Computed values

Task: estimate the r2SCAN ΔSCF on r2SCAN+rVV10 geometries result for a surface In atom (bonded to 5 O; 3.8 Å below the adsorbate-free surface's top heavy atom) beside the adsorbed product of the step O-H* + O-AlCl2* → (O)2AlCl* + HCl (earlier: AlCl3 monomer binds at O-H and loses Cl as HCl) on amorphous InGaZnO4 with 6.9 OH groups/nm² (0.86 nm⁻² coverage) (remark: its lab check passed, but had no case like this; one small patch, and a learned potential made the glass; the surface is metastable, as it has a lower form; the product may have lower forms).
Answer: In 3d5/2 binding energy shift relative to the substrate peak 0.22 eV, initial-state In 3d5/2 chemical shift referenced to the substrate signal 0.19 eV and final-state (screening) contribution to the In 3d5/2 binding energy shift from the substrate line 0.03 eV

Task: estimate the rev-vdW-DF2 result for HI adsorbed on Mo(110) already carrying 5.3 I adatoms per square nanometre (slab cell with a surface area of 1.12 nm²).
Answer: total net Bader charge summed over the adsorbate atoms -0.03 e, work function shift upon adsorption -0.15 eV and highest harmonic vibrational frequency of the adsorbate 1714 cm⁻¹

Task: estimate the RPBE result for Co diffusion along the coincidence interface of Cu(111) with N-terminated wurtzite AlN(000-1) (13:9 lattice match, 13.9° rotation, strains of -2.2% and -2.2% in AlN) (remark: the same calculation in r2SCAN missed its lab check; an idealized interface; the cell's two interfaces act on each other across the thin layer).
Answer: energy change on segregation from the lowest-energy site in bulk Cu (negative if energetically favourable) -0.05 eV

Task: estimate the HSE06 ΔSCF on r2SCAN+rVV10 geometries result for a C atom (in C6H17HfN2O; bonded to 3 H and N; 3.1 Å above the adsorbate-free surface's top heavy atom) of the adsorbed product of the step O-Hf(NEtMe)3* + H2O → O-Hf(NEtMe)2(OH)* + HNEtMe (earlier: Hf(NEtMe)4 binds at O-H and loses NEtMe as HNEtMe) on silanol-terminated SiO2 (α-cristobalite, (101) face) with 4.9 single ≡Si–OH sites per nm² (0.61 nm⁻² coverage) (remark: not checked against measurements; the product may have lower forms).
Answer: C 1s CLS referenced to C bonded to 3 H and N in free Hf(NMeEt)4, average of 4 like atoms 0.28 eV

Q: What does RPBE-D3//r2SCAN+rVV10 give for adsorption of OH on fluorinated wurtzite ZnO(0001) carrying 5.6 bridging F per square nanometre (molecularly adsorbed at 0.92 per nm²) (remark: not checked against measurements; a self-trapped state could be lower; the gap nearly closes, so it's sensitive to the cell and method; the slab has an unscreened polarization field)?
A: The adsorbate binding energy Eb (more negative = stronger binding) is -1.86 eV.

Q: What does rev-vdW-DF2//r2SCAN+rVV10 give for the etch step *RuF + *F → RuF2(g) (the Ru is an adatom, and takes F from the terrace) on (110) surface of RuAl with 1.0 terrace F per nm² (1.00 nm² slab cell) (remark: not checked against measurements; its electronic state is in doubt; r2SCAN+rVV10's magnetism here may be an artefact; the product is barely a minimum)?
A: The reaction energy with the products still adsorbed is 0.94 eV.

Task: estimate the optB88-vdW on rev-vdW-DF2 geometries result for an ordered monolayer of the carboxylic acid C12H24O2 (R-COOH → RCOO* + ½ H2, R = undecyl) on bare NiAl(110) (4.33 molecules per nm², 1 per cell) (remark: not checked against measurements; noisy by about 0.05 eV).
Answer: work function Φ of the uncoated substrate 4.92 eV

Q: What does r2SCAN+rVV10 on r2SCAN geometries give for an additional Mn atom in porous low-k organosilicate (SiCOH) containing two CH3 groups for every three Si (q = +2, midgap Fermi level, mean over the most stable site in each supercell) (remark: not checked against measurements; the glass is a bond-switching model)?
A: The dissolution energy relative to bulk Mn is 2.75 eV and the E_sol (ref. free Mn atom) is -0.71 eV.

Q: What does transition-state theory on ωB97M-V//r2SCAN+rVV10 give for the reaction O-H* + ZnEt2 → O-ZnEt* + C2H6 (first ligand exchange) on hydroxylated bixbyite Y2O3(111) with 3.1×10¹⁴ cm⁻² bridging OH groups (in-plane supercell area 1.94 nm²) (remark: r2SCAN+rVV10 missed its lab check on barriers)?
A: The log10 of the rate coefficient in s⁻¹ for crossing the barrier out of the adsorbed state at 100 °C is -2.8, the log10 of the rate coefficient in s⁻¹ for crossing the barrier out of the adsorbed state at 200 °C is 0.5, the log10 of the rate coefficient in s⁻¹ for crossing the barrier out of the adsorbed state at 300 °C is 2.6 and the log10 of the rate coefficient in s⁻¹ for crossing the barrier out of the adsorbed state at 400 °C is 4.1.

Task: estimate the rev-vdW-DF2 result for Me-amd adsorbed on Ru(10-15) precovered with 17.7 Si per nm² (1.69 nm² cell, Me-amd: N,N'-dimethylacetamidinate) (remark: the surface itself rearranges; the layer rearranges into a lower form than its reference; the layer is metastable).
Answer: total net Bader charge summed over the adsorbate atoms -0.85 e, work function shift upon adsorption -1.24 eV and highest harmonic vibrational frequency of the adsorbate 3086 cm⁻¹

Task: estimate the PBE0-D3(BJ)/SMD//B3LYP-D4 result for the aqueous cleavage of the Si-Ge bond of Si(GeH3)2(OH)-GeH3 (a cluster model of SiGe) by water (helped by NH3) (3 further explicit waters, etchant at 1 mol/L, direct path with no adduct) (remark: this method missed its lab check; the change with temperature is unreliable; ωB97M-V's barriers for Ge and SiGe are far above those from measured etch rates).
Answer: log₁₀(k_TST/s⁻¹) per bond (80 °C, [etchant] = 1 M) 3.4

Q: What does optB86b-vdW give for an AbbA BccB-stacked parallel GaSe bilayer (under a normal load of 4 GPa, stacking sequence read from the bottom, uppercase = anion) (remark: not checked against measurements; sensitive to the choice of valence shells)?
A: The vdW gap d_vdW (atomic plane to atomic plane) is 2.755 Å.

Q: What does r²SCAN give for the substitutional Co-P pair (both on Cu sites) in Cu in Fm-3m, #225 (108-site cell, d_pair = 3.59 Å, site-to-site distance 3.57 Å, 4 host neighbors in common) (remark: a lower filling of the d orbitals may be missing)?
A: The magnetic moment on the Co atom is 1.89 Bohr magnetons and the magnetic moment on the P atom is 0.00 Bohr magnetons.

Q: What does rev-vdW-DF2 give for an ordered monolayer of the amine C4H11N (R-NH2 → RNH2*, R = butyl) on clean α-Al2O3(1-102) surface (grafting density 4.11 molecules/nm², 1 per simulation cell) (remark: this kind of calculation missed its lab check; such tilts were far too large)?
A: The polar angle of the tail axis measured from the substrate normal is 42 °.

Q: What does r²SCAN give for a Re dopant on a Ga site (Re_Ga) in zincblende GaAs (most stable geometry for each charge state)?
A: The elastic dipole P at charge 0, with Pij = P δij (positive for expansion of the host) is -0.3 eV.

Task: estimate the PBEsol + Kubo-Greenwood result for randomly placed Ge atoms on Rh sites in Rh in Fm-3m (12.0 per 100 lattice sites, atoms at rest, averaged over directions).
Answer: ρ0 43.7 uOhm cm and ratio of residual resistivity ρ0 to defect content 3.6 μΩ cm per % of sites